DFT results

With LDA, we obtain for Ba2PCl (space group R-3m, #166) (under uniaxial strain of +3% in the [1-100] direction) (remark: doubtful) a static k value of 17.9.

With r²SCAN+rVV10, we obtain for Ir3Co7 (space group P3m1, #156) (at 10 GPa) a DOS within ~0.2 eV of EF of 0.847 states/eV per atom, a spin polarisation near the Fermi level of -37.24 % and a maximum local spin moment of 1.977 μB.